Computed values

According to rev-vdW-DF2, a 5-layer stack of WS2 in AbA CaC AcA CaC AcA stacking (stacking written from the bottom layer up, anion sites capitalized) (remark: not checked against measurements) has a Δz between the facing atomic planes of layers 1 and 2 (bottom layer = 1) of 3.051 angstrom, a Δz between the facing atomic planes of layers 2 and 3 (bottom layer = 1) of 3.055 angstrom, a Δz between the facing atomic planes of layers 3 and 4 (bottom layer = 1) of 3.055 angstrom and a Δz between the facing atomic planes of layers 4 and 5 (bottom layer = 1) of 3.056 angstrom.

At the r²SCAN+rVV10 level, a 5-layer stack of WSe2 in AbA BaB CbC BcB CbC stacking (sites lettered from the bottom, anions in capitals) shows a Δz between the facing atomic planes of layers 1 and 2 (bottom layer = 1) of 3.267 angstrom, a Δz between the facing atomic planes of layers 2 and 3 (bottom layer = 1) of 3.275 angstrom, a Δz between the facing atomic planes of layers 3 and 4 (bottom layer = 1) of 3.262 angstrom and a Δz between the facing atomic planes of layers 4 and 5 (bottom layer = 1) of 3.268 angstrom.

At the r²SCAN+rVV10 level, few-layer GaS (3 layers, stacking order AbbA-BccB-CaaC) (stacking written from the bottom layer up, anion sites capitalized) shows a Δz between the facing atomic planes of layers 1 and 2 (bottom layer = 1) of 3.190 angstrom and a Δz between the facing atomic planes of layers 2 and 3 (bottom layer = 1) of 3.190 angstrom.

At the rev-vdW-DF2 level, AbA CaC AbA CaC AbA-stacked 5-layer MoS2 (stacking written from the bottom layer up, anion sites capitalized) (remark: not checked against measurements) shows a Δz between the facing atomic planes of layers 1 and 2 (bottom layer = 1) of 3.020 angstrom, a Δz between the facing atomic planes of layers 2 and 3 (bottom layer = 1) of 3.018 angstrom, a Δz between the facing atomic planes of layers 3 and 4 (bottom layer = 1) of 3.018 angstrom and a Δz between the facing atomic planes of layers 4 and 5 (bottom layer = 1) of 3.020 angstrom.

At the LDA level, a 4-layer stack of H-MoTe2 in AbA BcB CbC BcB stacking (stacking written from the bottom layer up, anion sites capitalized) (remark: not checked against measurements) shows a Δz between the facing atomic planes of layers 1 and 2 (bottom layer = 1) of 3.335 angstrom, a Δz between the facing atomic planes of layers 2 and 3 (bottom layer = 1) of 3.291 angstrom and a Δz between the facing atomic planes of layers 3 and 4 (bottom layer = 1) of 3.285 angstrom.

According to rev-vdW-DF2, a 5-layer stack of BN in Ab Ca Ab Ca Ac stacking (stacking written from the bottom layer up, anion sites capitalized) (remark: not checked against measurements) has a Δz between the facing atomic planes of layers 1 and 2 (bottom layer = 1) of 3.269 angstrom, a Δz between the facing atomic planes of layers 2 and 3 (bottom layer = 1) of 3.258 angstrom, a Δz between the facing atomic planes of layers 3 and 4 (bottom layer = 1) of 3.258 angstrom and a Δz between the facing atomic planes of layers 4 and 5 (bottom layer = 1) of 3.285 angstrom.

At the optB86b-vdW level, a 4-layer stack of MoSe2 in AbA BcB CaC AcA stacking (sites lettered from the bottom, anions in capitals) (remark: not checked against measurements) shows a Δz between the facing atomic planes of layers 1 and 2 (bottom layer = 1) of 3.166 angstrom, a Δz between the facing atomic planes of layers 2 and 3 (bottom layer = 1) of 3.168 angstrom and a Δz between the facing atomic planes of layers 3 and 4 (bottom layer = 1) of 3.173 angstrom.

According to optB86b-vdW, a 5-layer stack of InSe in AbbA BccB AbbA BccB AbbA stacking (sites lettered from the bottom, anions in capitals) (remark: not checked against measurements) has a Δz between the facing atomic planes of layers 1 and 2 (bottom layer = 1) of 3.012 angstrom, a Δz between the facing atomic planes of layers 2 and 3 (bottom layer = 1) of 3.010 angstrom, a Δz between the facing atomic planes of layers 3 and 4 (bottom layer = 1) of 3.010 angstrom and a Δz between the facing atomic planes of layers 4 and 5 (bottom layer = 1) of 3.012 angstrom.